Calculated properties

## OsAl [Pm-3m], freestanding [100]-oriented nanowire, 1.17 nm in diameter,, 24 atoms per unit cell, composition Al12Os12
r2SCAN meta-GGA results
remark: this method missed its lab check on elements' work functions; magnetic here, unlike the bulk, perhaps spuriously
work function Φ: 4.73 eV